Calculated properties

HSE06 ΔSCF on r²SCAN geometries gives the Si–H complex (Si_{C}–Hᵢ) in 4H-SiC (4H polytype, charge +1, on the C site with 4 Si at 1.89 Å, atom: Si with 4 C at 1.88 to 1.91 Å, 2.6 Å from the defect) (remark: such values missed their lab check; the frozen core may make Si's shifts 10 to 20% too large) a Si 2p XPS chemical shift vs. the equivalent site in the defect-free crystal of 0.54 eV and a Si 2p XPS chemical shift vs. the mean of all silicon sites in the defect-free crystal of 0.53 eV.
B2GP-PLYP-D3(BJ)//ωB97X-D3(BJ) predicts that gaseous Mo(CO)4(SMe2) (name: tetracarbonyl(dimethyl sulfide)molybdenum) (remark: not checked against measurements) has a vertical ionization potential of 7.74 eV, an adiabatic ionization potential of 7.50 eV, a VEA of 1.10 eV, an adiabatic electron affinity of 1.27 eV and a vertical detachment energy of the anion of 1.51 eV.
HSE06 on r²SCAN geometries predicts that an O atom (bonded to 4 Zn; 3.13 Å from the defect) at an O vacancy holding two H (charge 0; as two H on metals; the missing O was bonded to 4 Zn; nearest metals Zn at 1.7 Å, Zn at 1.8 Å, Zn at 2.8 Å, Zn at 2.9 Å and Zn at 3.7 Å) in amorphous Ga-Zn oxide (Ga:Zn = 1:5) (remark: such values missed their lab check; a learned potential made the glass) has a C_Q(¹⁷O) of 1.87 MHz.
r²SCAN predicts that a Ga atom (bonded to 4 O; 3.73 Å from the defect) at an O vacancy (charge +2; the missing O was bonded to 1 In, 1 Ga and 2 Zn; nearest metals Zn at 2.1 Å, In at 2.2 Å, Zn at 2.3 Å, Ga at 2.6 Å and Ga at 3.6 Å) in non-crystalline InGaZnO₄ formed by cooling at 3 kelvin per picosecond (remark: not checked against measurements; a learned potential made the glass; includes a lasting rearrangement of the glass; without the cell's charged background, about 0.2 eV higher per unit of positive charge; with the core hole its sign may differ) has an initial-state Ga 1s core-level binding energy shift relative to the Ga average in the defect-free film of 0.32 eV and an initial-state Ga 1s core-level binding energy shift relative to the same atom in the defect-free structure of 0.55 eV.